First-principles data

Q: What does r2SCAN+rVV10 give for a surface Mo atom (bonded to O and 10 Mo, and to O of the adsorbate; 1.1 Å below the adsorbate-free surface's top heavy atom) beside intact adsorbed Mo(CO)6 on Mo(110) with one threefold-site O atom per two top-layer Mo atoms (2×1 periodicity) (surface concentration Γ = 0.89 nm⁻²) (remark: at best metastable, as a reacted form is lower)?
A: The bond length Mo-O is 2.05 Å, the shortest bond length Mo-Mo is 2.61 Å, the longest bond length Mo-Mo is 3.21 Å and the bond length Mo-O (to the adsorbate) is 2.40 Å.